[r2SCAN meta-GGA] TbNiBC (P4/nmm): bulk modulus = 170 GPa
[r2SCAN meta-GGA] AgO3Pt (Fd-3m, No. 227): field gradient Vzz (Ag) = 11.1 ×10²¹ V/m², field gradient's asymmetry (Ag) = 0.00, field gradient Vzz (O) = 8.55 ×10²¹ V/m², field gradient's asymmetry (O) = 0.69, quadrupole coupling size (O) = 5.29 MHz, highest NQR line (O) = 1.47 MHz
[r2SCAN meta-GGA] K2Sr2PuO6 (C2/m): energy above hull = 47 meV/atom, cohesive energy = 4.96 eV/atom, density = 4.73 g/cm³, formation energy with spin-orbit coupling = -2.680 eV/atom
[r2SCAN+rVV10] W3MoTe2Se4S2 (P3m1): nearest neighbours (Mo–S) = 2.44 Å, nearest neighbours (W–Se) = 2.53 Å, nearest neighbours (W–Te) = 2.69 Å
[r2SCAN+rVV10] BiSn5Te4 (I4/mmm, No. 139): wavelength (dip in reflectance) = 510 nm, reflectance (dip in reflectance) = 72 %
[r2SCAN meta-GGA] Cr2MnZnN (Amm2): bulk modulus = 125 GPa
[r2SCAN meta-GGA] IrNiVW (Pmmm, No. 47): interband ε2 (3 eV) = 24, interband ε2 (5 eV) = 12
[r2SCAN shifted to the HSE06 gap] tugtupite (AlBeClNa4O12Si4): onset of direct absorption at 1 per μm = 6.98 eV, calculated onset above band gap = 0.54 eV, onset of direct absorption at 10 per μm = 8.08 eV, direct absorption at 589 nm = 0.00 per μm, efficiency of an ideal solar cell 0.5 μm thick by direct absorption = 0.0 %
[r2SCAN+rVV10] Bi3Ca5 (P6_3/mcm, No. 193): bulk modulus = 37 GPa
[r2SCAN+rVV10 shifted to the HSE06 gap] O2Pa2S2Se (R-3m, No. 166): refractive index at long wavelengths = 3.13, electronic permittivity = 9.77, refractive index at 589 nm = 3.72, birefringence at long wavelengths = 0.194, birefringence at 589 nm = 0.286, onset of direct absorption at 1 per μm = 1.53 eV
[r2SCAN meta-GGA] MgHfTi (Cmcm): mean Bader basin volume (Mg) = 10.2 Å³, mean Bader basin volume (Hf) = 34.1 Å³, mean Bader basin volume (Ti) = 17.5 Å³
[r2SCAN meta-GGA] C6FeMn22 (Fm-3m, No. 225): site moments (Fe) = 2.44 μB
[r2SCAN meta-GGA] B2Os2Sm (Fddd, No. 70): absorption of a small sphere in water (400 to 700 nm) = 13 μm²/μm³, absorption of a small sphere in water (700 to 1350 nm) = 4.3 μm²/μm³
[r2SCAN meta-GGA] PtRh9Ru2 (P4/mmm, No. 123): plasma frequency = 6.79 eV, rms Fermi velocity = 4.68 ×10⁵ m/s, resistivity times mean free path = 5.36 ×10⁻¹⁶ Ω m², lowest plasma frequency = 5.36 eV, highest plasma frequency = 7.40 eV, resistivity times mean free path along best axis = 4.56 ×10⁻¹⁶ Ω m²
[r2SCAN+rVV10] C14H10N4O4 (P-1): distance to the next valence band = 0.82 eV
[r2SCAN meta-GGA] TiPtAuZn (F-43m): reflectance (450 nm) = 36 %, reflectance (550 nm) = 47 %, reflectance (633 nm) = 47 %, reflectance (650 nm) = 48 %
[r2SCAN meta-GGA] Sr2GaSi (Amm2): shear modulus = 30.5 GPa, Young's modulus = 72.8 GPa, Poisson ratio = 0.19, density = 3.85 g/cm³, hydrostatic bulk modulus = 39.3 GPa, universal anisotropy index = 0.20
[r2SCAN meta-GGA] Cr5Mn (C2/m, No. 12): largest spin moment within a sphere = 3.49 μB
[r2SCAN meta-GGA] Y2MgPd2 (P4/mbm) (remark: metallic, and in good metals electrons carry most of the heat): bulk over shear modulus = 3.02, longitudinal sound speed = 4.34 km/s, transverse sound speed = 2.08 km/s, mean sound speed = 2.34 km/s, Debye temperature = 247 K, minimum lattice thermal conductivity = 0.60 W/(m K)
[r2SCAN meta-GGA] CuGaMg2Se4 (I-42m, No. 121): mean electron effective mass = 0.18 electron masses
[r2SCAN meta-GGA] Pd5Te6 (C2/m): elastic constant (C44) = 28.9 GPa, elastic constant (C55) = 32.2 GPa, elastic constant (C66) = 21.2 GPa, elastic constant (C15) = -15.8 GPa, elastic constant (C25) = 20.0 GPa, elastic constant (C35) = 1.3 GPa
[r2SCAN+rVV10] Y4SnGeSe2 (I-4m2): volume = 25.8 Å³ per atom
[r2SCAN meta-GGA] AlFe2GaMn2Ti2 (P-4m2, No. 115) (remark: metallic, and in good metals electrons carry most of the heat): bulk over shear modulus = 1.70, longitudinal sound speed = 5.56 km/s, transverse sound speed = 3.19 km/s, mean sound speed = 3.55 km/s, Debye temperature = 441 K, minimum lattice thermal conductivity = 1.2 W/(m K)
[r2SCAN meta-GGA] GaNiRh3 (Cmcm, No. 63): resistivity times mean free path along worst axis = 18.4 ×10⁻¹⁶ Ω m², spin polarisation of current = -6 %
[r2SCAN+rVV10] LaCmPo6 (Amm2, No. 38): mean Bader charge (La) = 1.59 e, mean Bader charge (Cm) = 1.53 e, mean Bader charge (Po) = -0.52 e
[r2SCAN meta-GGA] AlLa2OY (P4/mmm, No. 123): plasma frequency = 3.74 eV, rms Fermi velocity = 4.33 ×10⁵ m/s, resistivity times mean free path = 16.1 ×10⁻¹⁶ Ω m², lowest plasma frequency = 3.68 eV, highest plasma frequency = 3.84 eV, resistivity times mean free path along best axis = 15.4 ×10⁻¹⁶ Ω m²
[r2SCAN with spin–orbit coupling] BaCsP3 (C2/m, No. 12): valence spin splitting = 0.00 meV, valence spin splitting coefficient α = 0.00 eV Å, conduction spin splitting = 0.00 meV, conduction spin splitting coefficient α = 0.00 eV Å
[r2SCAN meta-GGA] LaNi3Y (Cmcm, No. 63): mean Bader charge (La) = 1.40 e, mean Bader charge (Y) = 1.51 e, mean Bader charge (Ni) = -0.97 e
[r2SCAN meta-GGA] AsNbRu (Pnma, No. 62): colour CIELAB (L*) = 80, colour CIELAB (a*) = -1, colour CIELAB (b*) = 2, colour CIELAB (C*) = 2
[r2SCAN meta-GGA] Ca2PtZn2 (C2/c, No. 15): absorption of a small sphere in water (400 to 700 nm) = 31 μm²/μm³, absorption of a small sphere in water (700 to 1350 nm) = 5.1 μm²/μm³
[r2SCAN meta-GGA] CsF8ScSn2 (P-1, No. 2): electrons per atom (filled shells, Cs 5p) = 6.0, band centre from the valence band top (filled shells, Cs 5p) = -6.66 eV, electrons per atom (filled shells, Sc 3d) = 1.0, band centre from the valence band top (filled shells, Sc 3d) = -4.73 eV, electrons per atom (filled shells, Sn 5s) = 1.6, band centre from the valence band top (filled shells, Sn 5s) = -3.40 eV
[r2SCAN+U] CoCs2F6Tl (Immm, No. 71): calculated least direct gap = 1.56 eV, calculated band gap with spin-orbit coupling = 1.50 eV